Simulation summary

rev-vdW-DF2//r²SCAN+rVV10 predicts that the reaction Ru(tmm)(CO)3 → Ru(tmm)(CO)2* + CO* (Ru(tmm)(CO)3 = tricarbonyl(trimethylenemethane)ruthenium) at a full inhibitor layer of phenylphosphonic acid (bound by PhPO3H2 → PC6H6O3* + ½ H2; 4.5 per nm²), less one molecule per cell, on clean TiN(100) surface (supercell area of 1.78 nm²) (remark: not checked against measurements) has a reaction energy from the separated reactants to the adsorbed products of 0.28 eV.
rev-vdW-DF2//r²SCAN+rVV10 predicts that the reaction [C7H8N]* + HfCl4 → Cl* + [C7H8N]HfCl3 at a full inhibitor layer of p-toluidine (bound by toluidine + OH* → C7H8N* + H2O; 4.2 per nm²) on amorphous HfO2 with 6.7 OH per nm² (1.19 nm² cell) (remark: not checked against measurements; one patch of a glass that a learned potential made) has a reaction energy from the separated reactants to the adsorbed products of -0.05 eV and a ΔE_r for non-interacting reactants going to non-interacting products of 0.54 eV.
optB88-vdW//r²SCAN+rVV10 gives the reaction MoO2Cl2 → MoO2Cl* + Cl* at a full inhibitor layer of butanal (bound by butanal → C4H7O* + ½ H2; 3.8 per nm²) on bare Ru(0001) (1.57 nm² cell) (remark: not checked against measurements) a reaction energy from the separated reactants to the adsorbed products of -1.46 eV.
optB88-vdW//r²SCAN+rVV10 predicts that the reaction O-H* + MoO2Cl2 → O-MoO2Cl* + HCl at a full inhibitor layer of phenylphosphonic acid (bound by PhPO3H2 + OH* → PC6H6O3* + H2O; 3.4 per nm²) on amorphous SiO2 with 4.1 OH/nm² (supercell area of 1.45 nm²) (remark: not checked against measurements; a surface atom is drawn up, over an unknown barrier; one patch of a glass that a learned potential made; the slab has a lower form) has a reaction energy from the separated reactants to the adsorbed products of 0.54 eV and a ΔE_r for non-interacting reactants going to non-interacting products of 0.57 eV.